First-principles data

When an O atom (bonded to 2 In and 1 Ga; to 2 In, 1 Ga and 1 Zn without the defect; 2.10 Å from the defect) at interstitial H (charge +1; as a hydroxyl; nearest metals Zn at 2.5 Å, Ga at 2.6 Å, In at 2.6 Å, Zn at 2.9 Å and In at 3.1 Å) in amorphous InGaZnO4 (cooled at 270 K/ps) is calculated with HSE06 on r2SCAN geometries (remark: such values missed their lab check; a learned potential made the glass), the ¹⁷O quadrupole coupling C_Q (eQV_zz/h) is 4.04 MHz.